r2SCAN+rVV10 predicts that 1,4-di-tert-butyl-1,4-diazabutadiene adsorbed on α-cristobalite SiO2(101) with 4.9 single silanols per nm² (intact molecule, surface coverage 0.61 nm^-2) has an O-H(surf)···N hydrogen bond length (shortest, H···N) of 1.58 Å and a largest change in C-N bond length on adsorption of 0.012 Å.